{"compound": "VPt9Sn2", "space_group": "P4/mmm", "method": "r²SCAN", "plasma frequency [eV]": 2.51, "RMS Fermi velocity [×10⁵ m/s]": 2.99, "ρ0λ product [×10⁻¹⁶ Ω m²]": 25.5, "ħω_p,min [eV]": 1.98, "ħω_p (max) [eV]": 2.74, "figure of merit ρλ along the optimal transport axis [×10⁻¹⁶ Ω m²]": 22.0}
{"compound": "CsPb3Br7", "space_group": "C2/m", "method": "r²SCAN+rVV10", "formation enthalpy [eV atom⁻¹]": -1.22}
{"compound": "Zr3PdPt2Zn2Al", "space_group": "Amm2", "method": "r²SCAN", "remark": "metallic, and in good metals electrons carry most of the heat", "B/G": 2.80, "longitudinal elastic wave velocity (vl) [km/s]": 4.83, "speed of sound (transverse waves) [km/s]": 2.38, "average sound speed v_avg [km/s]": 2.67, "Debye temperature TD [K]": 306, "minimal lattice thermal conductivity (k_min) [W/(m K)]": 0.79}
{"compound": "Ba3RhSn3", "space_group": "C2/m", "method": "r²SCAN", "plasma frequency [eV]": 2.18, "RMS Fermi velocity [×10⁵ m/s]": 3.82, "ρ0λ product [×10⁻¹⁶ Ω m²]": 43.4, "ħω_p,min [eV]": 1.17, "ħω_p (max) [eV]": 2.82, "figure of merit ρλ along the optimal transport axis [×10⁻¹⁶ Ω m²]": 25.2}
{"compound": "YMg3Rh", "space_group": "P21/m", "method": "r²SCAN", "width of the hyperbolic region [eV]": 0.00, "mean imaginary dielectric constant ε₂ due to interband transitions at wavelengths of 800 to 2500 nm": 48}
{"compound": "OsSi2", "space_group": "Cmce", "method": "r²SCAN", "shortest Os–Si bond length [Å]": 2.45}
{"compound": "Ag2AuIn", "space_group": "I-4m2", "method": "r²SCAN", "elastic stiffness constant C11 [GPa]": 125, "elastic stiffness constant C12 [GPa]": 82.6, "elastic stiffness constant C13 [GPa]": 101, "elastic stiffness constant C33 [GPa]": 115, "elastic stiffness constant C44 [GPa]": 41.9, "elastic stiffness constant C66 [GPa]": 24.8}
{"compound": "La2Rh4Sn3As", "space_group": "P-4m2", "method": "r²SCAN", "mean imaginary dielectric constant ε₂ due to interband transitions at wavelengths of 800 to 2500 nm": 36}
{"compound": "Sc4Ni3Ga", "space_group": "R-3m", "method": "r²SCAN", "mean imaginary dielectric constant ε₂ due to interband transitions at wavelengths of 800 to 2500 nm": 23}
{"compound": "Sc2NpPuO8", "space_group": "Cmmm", "method": "r²SCAN+U", "μ_0M_s [T]": 0.36}
{"compound": "Cs2(O2)Cl", "space_group": "C2/m", "method": "r²SCAN+rVV10 shifted to the HSE06 gap", "calculated absorption onset energy minus bandgap [eV]": 0.19, "lowest photon energy with direct absorption coefficient α_dir ≥ 10 μm⁻¹ [eV]": 5.42, "absorption coefficient at 589 nm from direct transitions [per μm]": 0.00, "ideal solar cell efficiency for a 0.5 μm thick absorber with direct absorption only [%]": 2.0}
{"compound": "YZrNi4Ga2", "space_group": "P-6m2", "method": "r²SCAN", "width of the hyperbolic region [eV]": 0.00, "mean imaginary dielectric constant ε₂ due to interband transitions at wavelengths of 800 to 2500 nm": 29}
{"compound": "Ba4Au5Ge3", "space_group": "Cm", "method": "r²SCAN", "per-atom electron population of the occupied Ba(5p) states": 6.0, "barium 5p band centre (filled states only, Fermi level at zero) [eV]": -13.83, "per-atom electron population of the occupied Au(5d) states": 9.8, "gold 5d band centre (filled states only, Fermi level at zero) [eV]": -4.59, "per-atom electron population of the occupied Ge(4s) states": 1.7, "germanium 4s band centre (filled states only, Fermi level at zero) [eV]": -8.20}
{"compound": "Rb2As3", "space_group": "Fmmm", "method": "r²SCAN+rVV10", "elastic stiffness constant C11 [GPa]": 22.6, "elastic stiffness constant C12 [GPa]": 16.0, "elastic stiffness constant C13 [GPa]": 7.4, "elastic stiffness constant C22 [GPa]": 35.2, "elastic stiffness constant C23 [GPa]": 11.2, "elastic stiffness constant C33 [GPa]": 26.7}
{"compound": "BaDy2S4", "space_group": "Pnma", "method": "r²SCAN+rVV10", "elastic stiffness constant C11 [GPa]": 99.8, "elastic stiffness constant C12 [GPa]": 38.5, "elastic stiffness constant C13 [GPa]": 40.9, "elastic stiffness constant C22 [GPa]": 128, "elastic stiffness constant C23 [GPa]": 51.6, "elastic stiffness constant C33 [GPa]": 118}
{"compound": "SrCeO2Br", "space_group": "Cmc2_1", "method": "r²SCAN+U", "convex hull distance ΔE_hull [meV/atom]": 36, "density ρ [g/cc]": 5.01}
{"compound": "Sc5CS4", "space_group": "I4/m", "method": "r²SCAN", "shortest Sc–C bond length [Å]": 2.27, "shortest Sc–S bond length [Å]": 2.57}
{"compound": "Tl3Mn2PdCl9", "space_group": "P-3m1", "method": "HSE06", "calculated smallest valence-to-conduction band separation at the same k-point [eV]": 2.27}
{"compound": "Ca4AuSnN2", "space_group": "Amm2", "method": "r²SCAN", "formation enthalpy [eV atom⁻¹]": -0.88}
{"compound": "LaYAsS", "space_group": "R3m", "method": "r²SCAN+rVV10", "ρλ figure of merit along the worst transport axis [×10⁻¹⁶ Ω m²]": 21.1}
{"compound": "Ba2GaTaO6", "space_group": "Fm-3m", "method": "r²SCAN shifted to the HSE06 gap", "n∞": 2.06, "high-frequency dielectric constant ε∞": 4.26, "index of refraction at 589 nm": 2.10, "reciprocal dispersive power": 39, "lowest photon energy with direct absorption coefficient α_dir ≥ 1 μm⁻¹ [eV]": 5.68, "calculated absorption onset energy minus bandgap [eV]": 0.15}
{"compound": "Ti4GeTe8", "space_group": "R3m", "method": "r²SCAN+rVV10", "average net Bader charge per Ti atom [e]": 1.42, "average net Bader charge per Ge atom [e]": 0.39, "average net Bader charge per Te atom [e]": -0.76}
{"compound": "Hf2Cu3", "space_group": "I4/mmm", "method": "r²SCAN", "magnetic moment [Bohr magnetons per atom]": 0.00}
{"compound": "CsTbHgSe3", "space_group": "Cmcm", "method": "r²SCAN+rVV10", "formation enthalpy [eV atom⁻¹]": -1.47}